Computed values

CoNiTe4 [P21/c] | LDA (remark: doubtful: it includes the strain energy of another functional's geometry) | mixing enthalpy with respect to Pa-3 NiTe2 and Pa-3 CoTe2 -1.268 meV/atom